Simulation summary

Within MACE-MPA-0 (machine-learned potential), SnSi3O6 in R3 (R3 order with 50% unlike pairs) (remark: doubtful: it includes the strain energy of another functional's geometry) is found to have a formation enthalpy of -2.00 eV/atom.
Within r²SCAN, ordered NbCoGe0.5Si0.5 in #26 (external pressure of 4 GPa) is found to have a cell parameter a of 3.656 Å, a cell parameter along the b axis of 7.021 Å, a unit cell dimension c of 6.226 Å, a density of 8.403 g/cm3, a mean nearest-neighbour (NN) spacing of 2.392 Å and a distance from niobium to the closest atom in its first coordination shell of 2.612 Å.
FePtSe in #164 was studied in DFT-LDA, where its theoretical bandgap energy equals 0.00 eV.
Within HSE, Mn6FeInO2 in #225 ((001)-plane biaxial strain: -2.4%) is found to have a largest single-site spin moment (m_max) of 4.098 μB.
wolframite InTaO4 was studied in r2SCAN+rVV10, where its hole effective mass (harmonic mean over directions) equals 1.992 m_0.
Within GGA-PBEsol, SrTlO6Br in P312 (on the lattice of SrTlO6I) (remark: doubtful: two programs disagree under PBEsol) is found to have a hole effective mass (harmonic mean over directions) of 5.474 m_0.
HfPdRuGa in #216 (cell parameters taken from HfPdNiGa) was studied in MACE-MPA-0 (machine-learned potential), where its K_0 equals 209 GPa.
Within GGA-PBEsol, LiCN in Pmmn is found to have a density of 1.597 g/cm3, a mean nearest-neighbour (NN) spacing of 1.502 Å, a cell parameter a of 3.150 Å, a cell parameter along the b axis of 4.892 Å, a unit cell dimension c of 4.446 Å and an average Li-site bond length (8 nearest neighbors) of 2.401 Å. Experiment gives LiCN (orthorhombic, Pnma) a density of 1.0755 g/cm³.
rocksalt LaSb was studied in RPA@r2SCAN (remark: doubtful: it includes the strain energy of another functional's geometry), where its energy per atom referenced to the P4/mmm structure equals -343.7 meV per atom.
ordered Ga0.5Al1.5NAs in #8 ((010)-plane biaxial strain: -1%) was studied in AM05, where its density of states within about 0.2 eV of the Fermi energy equals 0.034 states/eV per atom.
SrAuCuGe2 in #119 was studied in MACE-MPA-0 (machine-learned potential), where its formation enthalpy equals -0.42 eV/atom.
Within HSE, HfSnPt2S8 in #10 is found to have a theoretical bandgap energy of 0.49 eV.
Ru3Ge in #225 was studied in SCAN+rVV10, where its net magnetization equals 0.71 Bohr magnetons per atom.
Within GGA-PBEsol, ordered HgSnSe0.5Te1.5 in #12 (cell parameters taken from Pb2Sn2SeTe3) is found to have a density of states within about 0.2 eV of the Fermi energy of 0.389 states/eV per atom.
V3HfSSe7 in Cm was studied in r2SCAN+rVV10, where its formation enthalpy equals -1.03 eV/atom.
MgCd2Zn4Te7 in #160 was studied in GGA-PBEsol, where its hole effective mass (harmonic mean over directions) equals 0.232 m_0.
Within GGA-PBEsol, ordered Hf2.5Zr0.5Rh2 in #123 is found to have a formation enthalpy of -0.70 eV/atom.
Within r2SCAN+D3(BJ), LiScO2 in #166 is found to have a hole effective mass (harmonic mean over directions) of 1.171 m_0.
Within r2SCAN+rVV10, ordered Bi2S0.5Se0.5Te2 in #160 (-1% [11-20] uniaxial strain) is found to have a strain energy per atom of 0.602 meV per atom and a uniaxial stress (tension positive) of -0.588 GPa.
TiSn2S2Te2Se2 in #12 was studied in r2SCAN+D3(BJ), where its density of states within about 0.2 eV of the Fermi energy equals 0.272 states/eV per atom.
Within GGA-PBEsol, NbNi2 in Fd-3m is found to have a density of states within about 0.2 eV of the Fermi energy of 1.680 states/eV per atom, a Voigt–Reuss–Hill shear modulus of 98.06 GPa, an aggregate Young's modulus Y (VRH) of 257.9 GPa, an elastic tensor component C11 of 333.8 GPa, an elastic tensor component C12 of 181.9 GPa and an elastic tensor component C44 of 116.3 GPa.
Within MS0, UPtGa5 in #123 is found to have a density of states within about 0.2 eV of the Fermi energy of 0.857 states/eV per atom and a spin polarisation near the Fermi level of 57.86 %.
Within GGA-PBEsol, In4NAs2Sb in R3m (-2% uniaxial strain along [0001]) is found to have a density of states within about 0.2 eV of the Fermi energy of 0.121 states/eV per atom, a strain energy per atom of 3.347 meV per atom and a uniaxial stress (tension positive) of -1.913 GPa.
Within r²SCAN, CsCuF6 in #148 is found to have a K_0 of 16 GPa.
Cu2ZnSiS4 in #31 (+0.75% [001] uniaxial strain) was studied in MACE-MPA-0 (machine-learned potential), where its strain energy per atom equals 0.394 meV per atom and its uniaxial stress (tension positive) equals 0.910 GPa.
NiAs-type AlAs in P63/mmc (-2% uniaxial strain along [0001]) was studied in TPSS, where its density of states within about 0.2 eV of the Fermi energy equals 0.166 states/eV per atom, its Fermi velocity averaged over the Fermi surface equals 7.120 10⁵ m/s, its strain energy per atom equals 2.162 meV per atom and its uniaxial stress (tension positive) equals -2.067 GPa.
Mo2SSe3 in P3m1 (+3% biaxial strain in the (0001) plane) was studied in PET-OMat-S+D3(BJ) (machine-learned potential), where its cell volume per atom equals 20.0 A^3/atom.
Al3GaGe4Se4 in C2/m was studied in rVV10, where its cell volume per atom equals 25.4 A^3/atom.
Within r²SCAN, Sr3Zn4Si2 in #12 ((001)-plane biaxial strain: +2.25%) is found to have a cell parameter a of 11.97 Å, a cell parameter along the b axis of 4.410 Å, a unit cell dimension c of 8.677 Å, a density of 4.284 g/cm3, a mean nearest-neighbour (NN) spacing of 2.753 Å and a distance from strontium to the closest atom in its first coordination shell of 3.262 Å.
Within HSE, NaSrHgBi in #216 ((001)-plane biaxial strain: -1.5%) is found to have a cell volume per atom of 30.4 A^3/atom.
Within HSEsol, W in #139 is found to have a density of states within about 0.4 eV of the Fermi energy of 0.494 states/eV per atom.
Within r²SCAN, NbSn2S6 in #162 is found to have a density of states within about 0.2 eV of the Fermi energy of 0.245 states/eV per atom.